DFT results

With DFT-r2SCAN, we obtain for Ga5PtU [P4/mmm] (remark: not the ground state) a mean density of states in a window of roughly ±0.4 eV centred on E_F of 0.488 states/eV per atom.